First-principles data

Pb₃SeTe₂ (P3̄m1), (101̄0) surface plane, 11.6-Å-thick slab by GGA-PBEsol -> electron affinity 4.17 eV
Hf3TiO8 (C222), neutral O vacancy (site 2 of 3), 36-atom cell by GGA-PBE -> mean outward shift of the defect site's first shell of neighbours -0.017 Å, largest shift of a host atom 0.072 Å
ordered Ge₀.₅Sn₀.₅C (R3m), (112̄0) surface plane, 3.4-Å-thick slab by GGA-PBE -> mean distance to the nearest neighbour 1.757 Å, distance between the film's outermost nuclei 2.407 Å, shortest distance between two atoms 1.315 Å
LaNbGe₃ (P6₃/mmc) by SevenNet-0 (machine-learned potential) -> volume 21.0 Å³/atom
ordered AlP₀.₇₅As₀.₂₅ (Amm2), neutral P monovacancy (site 1 of 2), 32-site supercell by HSE -> calculated widest gap near the Fermi level 1.126 eV, calculated gap between filled and empty levels 0.000 eV
NiZrP2 (P4/nmm), (100) surface, 3.6 Å film by AM05 -> density of states within about 0.2 eV of the Fermi level 0.481 states/eV per atom
ordered Mg₀.₅Zn₀.₅O (P3m1), (112̄0) surface plane, 4.9-Å-thick slab by HSE06@PBE -> electron affinity 3.17 eV
V₂CSi (R3̄m), (112̄0) surface plane, 4.3-Å-thick slab by GGA-PBEsol -> density of states within about 0.2 eV of the Fermi level 0.588 states/eV per atom
GdN (Fm-3m), (001) surface, 9.8 Å film by GGA-PBEsol -> work function 2.74 eV
InSbTe₃ (R3m), two-dimensional crystal, thickness of 2 layers by PBE+D3(BJ) (remark: doubtful: the gap is so narrow that the bands may be crossed or inverted) -> calculated smallest direct gap 0.621 eV
BiTeI (P3m1), neutral antisite I on the Te sublattice, 27-site supercell by HSE (remark: doubtful) -> net spin moment of the cell 1 μB
TaWN2 (Imm2), (100) surface, 4.4 Å film by GGA-PBEsol (remark: doubtful: it includes the strain energy of another functional's geometry) -> surface energy 2.95 J/m2
ordered AlP₀.₅As₀.₅ (P3m1), neutral As monovacancy (site 3 of 3), 48-site supercell by AM05 (remark: doubtful: the moment doesn't fit the electron count, so bands are partly filled on this k-mesh) -> net spin moment of the cell 0.778 μB, largest spin moment on one atom 0.055 μB
pseudobrookite-type MgTi₂O₅, (0 0 1) surface plane, 10.1-Å-thick slab by vdW-DF2 -> electron affinity 4.13 eV
WC-type NbN (P-6m2), (11-20) surface, 4.4 Å film by GGA-PBEsol -> work function 3.86 eV [observed: NbN (phase not stated): work function = 3.92 eV]
Cd4Hg2SSe5 (P3m1), Te substituting for Se (site 5 of 5), 1 in 15 by SCAN -> calculated gap between filled and empty levels 0.076 eV